| crystal | symmetry | case | functional | remark | result |
|---|---|---|---|---|---|
| NiAl (nickel monoaluminide) | Pm-3m | iron dopant on an aluminum site (Fe_Al) | DFT-r2SCAN | not checked against measurements | formation energy relative to that of Fe's most stable site (extreme Ni-rich limit, where a native defect costs no energy) 0.00 eV; formation energy relative to that of Fe's most stable site (extreme Al-rich limit, where a native defect costs no energy) 1.30 eV; formation energy relative to that of Fe's most stable site (chemical potentials midway between their two extremes) 0.27 eV |
| Si2N2O on Si(001) | - | Si dangling bond (backed by two N and one O) with added OH (charge 0; 3.9 Å into the amorphous Si2N2O from the interface; nearest its centre are O at 0.5 Å, H at 1.0 Å and Si at 1.3 Å) in a stack | PBEsol on HSE06 geometries | atoms' shifts narrowly missed their lab check; one small model of the interface | initial-state O 1s binding-energy shift caused by the defect (one atom 3.2 Å from the defect's centre) -0.16 eV; initial-state Si 2p binding-energy shift caused by the defect (one atom 3.4 Å from the defect's centre) 0.17 eV; initial-state Si 2p binding-energy shift caused by the defect (one atom 3.5 Å from the defect's centre) 0.20 eV; initial-state O 1s binding-energy shift caused by the defect (one atom 3.5 Å from the defect's centre) 0.07 eV; initial-state N 1s binding-energy shift caused by the defect (one atom 3.6 Å from the defect's centre) 0.07 eV; initial-state Si 2p binding-energy shift caused by the defect (one atom 3.7 Å from the defect's centre) -0.01 eV |
| amorphous InGaZnO4 (cooled at 270 K/ps) | - | O atom (bonded to 1 In and 2 Ga; to 2 In and 2 Ga without the defect; 3.28 Å from the defect) at interstitial H (charge -1; as a hydroxyl; nearest metals Zn at 2.4 Å, Ga at 2.4 Å, Ga at 2.5 Å, In at 2.7 Å and Zn at 2.7 Å) | DFT-r2SCAN | such values missed their lab check; a learned potential made the glass; the structure isn't a minimum in HSE06; it may ionize in a larger cell; metals trap two of the electrons, and in HSE06 such forms are almost never as stable as charge +1 | quadrupole coupling C_Q of ¹⁷O 3.47 MHz; field-gradient asymmetry η 0.28 |
| the reaction SiCl2F2* → SiCl2F* + F* on Si-terminated CoSi2(111) | - | - | harmonic transition-state theory on r2SCAN+rVV10//rev-vdW-DF2 | the same calculation in rev-vdW-DF2 missed its lab check on barriers | log10 of the forward rate constant in s⁻¹ (200 °C) -0.2; log10 of the forward rate constant in s⁻¹ (300 °C) 2.0; log10 of the forward rate constant in s⁻¹ (400 °C) 3.5; log10 of the backward rate constant in s⁻¹ (300 °C, per site at unit coverages) -3.0; log10 of the reaction probability per collision from the gas (300 °C) -11.5 |
| methylated a-SiO2 representing SiOCH, with surface densities of 2.8 nm⁻² for Si-CH3 and 1.4 nm⁻² for OH | - | MoF6 adsorbed, 1.45 nm² supercell | r2SCAN+rVV10 | one patch of a glass that a learned potential made; the slab may have a lower form | change in the cell's dipole moment on adsorption (positive if its positive end points outward) -0.05 e Å; zero-point correction to the adsorption energy 0.02 eV; harmonic entropy of adsorption (250 °C, 1 bar) -144 J/(mol K) |
| Ti5Si3 (pentatitanium trisilicide) | P6_3/mcm | titanium interstitial (Ti_i), lowest-energy non-dumbbell interstitial found, in an open site | r2SCAN + dilute-defect thermodynamics | not checked against measurements; uses lower magnetic states in which it wasn't relaxed | effective (Arrhenius) formation energy at 300 °C (stoichiometric crystal) 2.95 eV; effective (Arrhenius) formation energy at 300 °C (0.2 at.% excess Si) 3.91 eV; effective (Arrhenius) formation energy at 300 °C (0.2 at.% excess Ti) 2.35 eV |
| Mg-Hf co-doped h-BN-like GaN (4.17% Mg, 4.17% Hf of cation sites), constrained to be planar | - | fully relaxed Ga44Mg2Hf2N48 supercell, one special quasi-random structure | HSE06 on r2SCAN+rVV10 geometries | this method missed its lab check | calculated band gap (counting any defect levels) 2.68 eV |
| Cu + Ba system (two neutral atoms in free space) | - | lowest-energy electronic solution found | scalar-relativistic r2SCAN | - | highest occupied orbital energy (1.3 Å apart) -2.75 eV; highest occupied orbital energy (1.4 Å apart) -2.73 eV; highest occupied orbital energy (1.5 Å apart) -2.68 eV; highest occupied orbital energy (1.6 Å apart) -2.60 eV; highest occupied orbital energy (1.8 Å apart) -2.39 eV; highest occupied orbital energy (2 Å apart) -2.17 eV |
| Ca-doped polar orthorhombic HfO2 (Pca2₁) with Ca on 3.12% of cation sites and charge-compensating vacancies on 1.56% of O sites | - | (111) epitaxial film, biaxial strain of +1%, alloy modelled by one Hf31CaO63 SQS, spatially uniform switching by oxygen transit through the metal planes, via Pbcm | DFT (LDA) | the same calculation in r2SCAN+rVV10 missed its lab check; real films switch at far lower fields | intrinsic coercive field from the path's steepest slope (forward) 21.0 MV/cm; intrinsic coercive field from the path's steepest slope (backward) 19.4 MV/cm |
| SiCl2I* on the Si-terminated hexagonal MoSi2(10-11) surface | - | - | r2SCAN+rVV10//rev-vdW-DF2 | the same calculation in rev-vdW-DF2 missed its lab check; the surface itself rearranges; some starts fell apart, so it may be short-lived | formation energy (against HCl(g), SiH4(g), HI(g) and H2(g)) -3.50 eV |
| gas-phase reaction InMe(OH)2 → InMe(OH) + OH | - | - | CCSD(T)//PBE0-D3(BJ) | not checked against measurements | bond dissociation enthalpy at 298 K 368.6 kJ/mol |
| gaseous LiF | - | name: lithium fluoride | PBE0-D3(BJ)//ωB97X-D3(BJ) | this method's mean absolute error is over its lab check's limit | adiabatic electron affinity 0.47 eV |
| single Ta adatom at a square-microfacet (A-type) step on the Ru(0001) surface | - | - | DFT-PBEsol | - | energy at the step's foot relative to the terrace -1.320 eV |
| Mg-substituted anatase TiO2 with 1 Mg on the Ti sublattice and 1 vacancy on the O sublattice per 16 f.u. | - | lowest arrangement found, stress-free, space group Pm, the ideal anatase cell's axes a ≤ b, single domain at 0 K and fixed strain | DFT (LDA) | the same calculation in r2SCAN+rVV10 missed its lab check; the cell is polar, so this may be a frozen ferroelectric's response | mean static permittivity 39.2; static permittivity along a 46.7; static permittivity along b 47.8; static permittivity along c 23.2 |
| pristine monoclinic ZrO2(-111) | - | ligand transfer O* + CCl4 → O-CCl3* + Cl*, which hands Cl to a top Zr atom (originally bonded to 6 O), 1.33 nm² surface cell | rev-vdW-DF2//r2SCAN+rVV10 | not checked against measurements | adsorption energy before reaction (negative if bound) -0.65 eV |
| NH3-promoted Si–N hydrolysis of the silicon nitride model cluster SiF3-NHSiH3 in water | - | 3 extra explicit H2O, [etchant] = 1 M, associative pathway | ωB97M-V/SMD//B3LYP-D4 | this method missed its lab check; no saddle was found, so a constrained structure stands in for it | Gibbs energy of the first transition state relative to the separated reactants (Si-O forms, 25 °C) 26.6 kJ/mol |
| Si–O bond cleavage in Si(OH)3-OSiH3 (SiO2 cluster model) by OH⁻ and N(CH3)4⁺ in aqueous solution | - | microsolvated by 3 additional H2O, c(preassociated etchant) = 1 mol/L, associative path | ωB97M-V/SMD//B3LYP-D4 | this method missed its lab check | electronic energy of the reactant complex relative to the separated reactants -95.7 kJ/mol; electronic energy of the first transition state relative to the separated reactants (Si-O forms) -48.6 kJ/mol; electronic energy of the intermediate relative to the separated reactants (adduct) -85.4 kJ/mol; electronic energy of the second transition state relative to the separated reactants (Si-O breaks) -54.9 kJ/mol; electronic energy of the product complex relative to the separated reactants -96.8 kJ/mol |
| Zr solute atom at the Σ9 (221) symmetric tilt grain boundary about the [1-10] axis in body-centred cubic Mo | - | Mo substitutional site, 1.1 Å off the boundary plane, 1 solute/0.89 nm² | DFT-r2SCAN | this method missed its lab check | segregation energy from a substitutional site in bulk Mo (negative if bound) -0.58 eV |
| cyclic adsorbate cyclo[CH(CH3)CH2CH2CH2CH2] on a Rh(211) slab | - | - | detailed balance with unit sticking on r2SCAN+rVV10//rev-vdW-DF2 | the same calculation in rev-vdW-DF2 missed its lab check on binding energies; the slab's lower magnetic state isn't used | log10 of the desorption rate constant in s⁻¹ (200 °C) 5.2; log10 of the desorption rate constant in s⁻¹ (300 °C) 7.3; log10 of the desorption rate constant in s⁻¹ (400 °C) 8.6 |
| IrAl | Pm-3m | (111) surface, outer planes as cut: Al/Ir/Al/Ir at depths of 0.0/0.9/1.7/2.6 Å | optB88-vdW//rev-vdW-DF2 | not checked against measurements | surface energy (at mid-range chemical potentials) 1.83 J/m2 |
| gaseous [(GaBr3)2]⁺ | - | doublet, cation of: gallium tribromide dimer | ωB97X-D3(BJ) | - | Ga-Ga distance 3.100 Å; shortest Ga-Br distance 2.216 Å |
| monoclinic HfO2 | P21/c | Nb on Hf's site next to a vacancy of O, on the O site with 4 Hf neighbours at a mean 2.20 Å, net spin 1 μB at charge -2 and 2 μB at charge -3, in a metastable form at charge -3 | HISS | this method missed its lab check | transition level above valence band (-2/-3) 6.52 eV; transition level below conduction band (-2/-3) 0.06 eV |
| gallium zinc oxide (amorphous, 2 Ga per 1 Zn) | - | Ga atom (bonded to 4 O; 3.78 Å from the defect) at interstitial H (charge -1; as a hydroxyl; nearest metals Ga at 2.5 Å, Ga at 2.5 Å, Zn at 2.9 Å, Ga at 3.0 Å and Ga at 3.2 Å) | DFT-r2SCAN | such values missed their lab check; a learned potential made the glass; metals trap two of the electrons, and in HSE06 such forms are almost never as stable as charge +1; includes a lasting rearrangement of the glass | quadrupole coupling C_Q of ⁷¹Ga 24.4 MHz; field-gradient asymmetry η 0.79 |
| gaseous Rh(hfac)(CO) | - | name: carbonyl(hexafluoroacetylacetonato)rhodium | ωB97M-V//ωB97X-D3(BJ) | - | ground-state spin multiplicity 1 |
| B in place of one Al atom 4.1 Å below the Al/Co-terminated CoAl(110) surface | - | - | BEEF-vdW on rescaled rev-vdW-DF2 geometries | the same calculation in rev-vdW-DF2 missed its lab check on pure metals | substitution energy (B taken from gaseous BH3 minus 3/2 H2, Al returned to solid Al) 1.08 eV |
| aqueous-phase F⁻ attack that cleaves the Si–N bond of the SiN_x model cluster Si(OH)2F-NHSiH3 | - | 3 extra explicit H2O, [etchant] = 1 M, associative pathway | PBE0-D3(BJ)/SMD//B3LYP-D4 | this method missed its lab check; the change with temperature is unreliable; ωB97M-V's Si-N barriers are far below those from measured etch rates | log10 of the Eyring rate per bond in s⁻¹ (80 °C, 1 mol/L of etchant) 3.1 |
| gas-phase formation of Pt(SiH3)(CH3)(CO)2 and CH4 from Pt(CH3)2(CO)2 and SiH4 by silylation | - | - | ωB97M-V//ωB97X-D3(BJ) | not checked against measurements | transition-state enthalpy at 298 K (relative to the separated reactants, singlet path, step 2 of 2) 92.4 kJ/mol |
| SiCl3N(CH3)2 adsorbed on Si-terminated C49-TiSi2(021) (axes a < c < b) | - | - | rev-vdW-DF2 | - | C-N bond length within the adsorbate 1.47 Å; N-Si bond length within the adsorbate 1.73 Å; longest Si-Cl bond length within the adsorbate 2.06 Å |
| MoF6 + AlH3 → MoHF5 + AlH2F (gas-phase ligand exchange) | - | - | CCSD(T)//ωB97X-D3(BJ) | not checked against measurements; its basis overbinds saddles with such heavy atoms, so the barrier is probably too low | transition-state enthalpy at 298 K (relative to the separated reactants, singlet path, step 1 of 2) -5.8 kJ/mol |
| amorphous HfO2 on single-layer WS2 | - | O atom (bonded to 1 H at 0.96 Å and 2 Hf at 2.12 to 2.18 Å; 1.2 Å into the amorphous HfO2 from the interface) in a stack | PBEsol ΔSCF on HSE06+D3(BJ) geometries | atoms' shifts narrowly missed their lab check; one small model of the interface | core-level O 1s binding-energy shift (relative to the mean line inside the amorphous HfO2) 1.43 eV; initial-state part of the O 1s shift (relative to the mean line inside the amorphous HfO2) 0.78 eV; final-state (screening) part of the O 1s shift (relative to the mean line inside the amorphous HfO2) 0.65 eV |
| VOCl3 + Zn(C2H5)2 → VO(C2H5)Cl2 + Zn(C2H5)Cl (gas-phase ligand exchange) | - | - | ωB97X-D3(BJ) | - | reaction entropy at 298 K and 1 bar 8.8 J/(mol K); zero-point contribution to the reaction enthalpy 0.3 kJ/mol |
| silicon-I | - | substitutional niobium impurity (Nb_Si), charge -1, spin 1, about Td symmetry, nucleus: Nb with 4 Si at 2.50 Å, part of the defect and with the most spin | PBEsol on HSE06 geometries | transition-metal guests' couplings missed their lab check; the orbital term is left out, and may be large | axial ⁹³Nb hyperfine coupling b (A∥ = a + 2b) 0.00 MHz |